compound	symmetry	method	result
AgRh2Y2	P4/mbm, No. 127	r2SCAN meta-GGA	plasma frequency 3.61 eV; rms Fermi velocity 4.37 ×10⁵ m/s; resistivity times mean free path 17.4 ×10⁻¹⁶ Ω m²; lowest plasma frequency 3.46 eV; highest plasma frequency 3.89 eV; resistivity times mean free path along best axis 16.1 ×10⁻¹⁶ Ω m²
SnPdRhSc	F-43m, No. 216	r2SCAN meta-GGA	mean Bader basin volume (Sc) 10.2 Å³; mean Bader basin volume (Rh) 20.3 Å³; mean Bader basin volume (Pd) 19.1 Å³; mean Bader basin volume (Sn) 18.2 Å³